First-principles data

AgInSn2S4 in C2/m was studied in r²SCAN+rVV10, where its volume equals 22.8 Å3/atom.

Within r²SCAN, AgGaSiSe4 in No. 82 is found to have a volume of 24.8 Å3/atom.